At the r²SCAN level, RbPdF5 in No. 74 shows a m_e* of 1.60 m_e.